{"compound": "WC", "space_group": "P-6m2", "system": "Ge migration by the vacancy mechanism, on C's site, paired with a vacancy of C", "method": "r2SCAN", "remark": "not checked against measurements; activation energies built on it missed their lab check", "barrier to migration parallel to the (001) plane [eV]": 3.89, "Em (3D), upper bound [eV]": 6.01, "peak energy of the highest impurity–vacancy exchange step, measured from the most strongly bound impurity–vacancy pair [eV]": 3.22}
{"compound": "Cl loss from WO₂Cl₂* to give WO₂Cl* and Cl* on the Si-terminated (112) facet of tetragonal-phase WSi₂ already carrying 18.5 W adatoms per nm²", "system": "supercell area of 1.24 nm²", "method": "optB88-vdW//rev-vdW-DF2", "remark": "the same calculation in rev-vdW-DF2 missed its lab check on clean surfaces' barriers; the surface itself rearranges; an adsorbed state may be short-lived; it may split as it lands; the layer is metastable", "activation energy (Ea) relative to the adsorbed reactant state [eV]": 0.36}